First-principles data

adsorbed CH2CH2OH on Ru(0001); optB88-vdW//rev-vdW-DF2 (remark: the same calculation in rev-vdW-DF2 missed its lab check); formation energy referenced to gas-phase CH4, H2O and H2 1.22 eV
chlorine substituting for oxygen in amorphous indium gallium zinc oxide (In:Ga:Zn = 5:1:3), O site with Zn–O = 2.10 Å and In–O = 2.10, 2.12, 2.33 Å before defect formation, E_F = E_CBM, chemical potentials from ½Cl2 and ½O2; HISS (remark: a learned potential made the glass; not checked against measurements; one site in one model); formation energy in charge state +1 1.79 eV
chlorine incorporated in place of oxygen in a low-density amorphous InGaZnO4 network (mass density 4.75 g/cm³), O site, original bond lengths Ga–O 1.88 Å, Zn–O 2.01 Å, In–O 2.26 and 2.45 Å, E_F at the CBM, referenced to ½Cl2 and ½O2; HISS (remark: a learned potential made the glass; not checked against measurements; one site in one model); formation energy in charge state +1 2.26 eV; formation energy in charge state -1 1.73 eV
adsorbed SiH(CH3)2 on Co(0001); optB88-vdW//rev-vdW-DF2 (remark: the same calculation in rev-vdW-DF2 missed its lab check); formation energy referenced to gas-phase CH4, SiH4 and H2 -0.91 eV
self-trapped holes (a peroxide at charge +2) in amorphous In-Ga oxide (In:Ga = 1:1), on atoms within a few Å of an O site at the top of the valence band, originally bonded to Ga at 1.82 Å, Ga at 1.88 Å, In at 2.26 Å, Fermi level at the conduction band minimum, against the perfect film; DD-PBE0 (remark: a learned potential made the glass; not checked against measurements, and a related check on crystals missed; a single hole may be bound too weakly; one site in one model); formation energy in charge state +1 2.56 eV
N vacancy near the SiO2/Si3N4 interface, 5.8 Å into the a-Si3N4 layer from interface 1, bonded to 3 Si, E_F at E_V(a-Si3N4), reference: N2 molecules; r²SCAN (remark: one site in one model; includes a wider rearrangement of the stack; not converged with the cell's size; not checked against measurements); defect formation energy in charge state +3 2.44 eV
Ir(211) with adsorbed cyclo-CCH2CH2CCHCH2CH2CH; RPBE//rev-vdW-DF2 (remark: the same calculation in rev-vdW-DF2 missed its lab check); reaction energy of formation from gaseous CH4 and gaseous H2 8.54 eV
TaCp(CO) adsorbed on Al-terminated Al3Ta(110); r2SCAN+rVV10//rev-vdW-DF2 (remark: the same calculation in rev-vdW-DF2 missed its lab check); E_f (vs. Ta(s), CH4(g), H2O(g), H2(g)) 6.49 eV